Crystal	System	Theory	Remark	Result
dissociative ionization of gas-phase C2F3Cl by electron impact to give C2F3⁺ + Cl + 2e⁻	parent molecule: chlorotrifluoroethylene	ωB97M-V//ωB97X-D3(BJ)	a ground state's spin is unsure	minimum energy thermochemically required for the reaction at 0 K 14.10 eV
an NbOI2-type monolayer of NbOCl2	at +2% strain along the metal-oxygen chain axis with the other axis held, in a form with no polar shift, on the polar form's lattice	LDA	not checked against measurements	total energy with respect to the polar structure 68.17 meV per 8-atom cell
reaction Mo((CH3)3CN)2(NH)* → Mo((CH3)3CN)2N* + H* on Mo/N-terminated β-Mo2N(001)	-	RPBE//rev-vdW-DF2	this method puts whole depositions too far uphill; the program warned about an electronic state	ΔE of reaction with adsorbates at infinite separation 0.28 eV
gas-phase reaction AsBr3 + NH3 → AsBr2(NH2) + HBr	-	ωB97M(2)//PBE0-D3(BJ)	not checked against measurements; the saddle lies below the separated products; the barrier from the reactants' complex may be much higher	single-step enthalpy barrier at 298 K from separated reactants 38.1 kJ mol⁻¹